Simulation summary

Task: estimate the r2SCAN+rVV10 result for a free-standing (110) slab of tetragonal (P42/nmc) HfO2 with 6 cation layers (indexed using lattice parameters 3.6, 3.6 and 5.2 Å, applied biaxial strain of +1.5%, nothing adsorbed, symmetry-restricted geometry) (remark: not checked against measurements; keeps its phase only while its symmetry is held).
Answer: mean bond distance from surface O to its 2 nearest-neighbor cations 2.05 Å, average net atomic charge (Bader) of surface oxygen with 2 cation neighbors -1.27 e, mean bond distance from surface O to its 4 nearest-neighbor cations 2.25 Å and average net atomic charge (Bader) of surface oxygen with 4 cation neighbors -1.34 e